Within DFT (r2SCAN), Nb5Ir7 (space group Pmm2) is found to have a ⟨q<sub>Bader</sub>⟩(Nb) of 1.29 e and a ⟨q<sub>Bader</sub>⟩(Ir) of -0.92 e.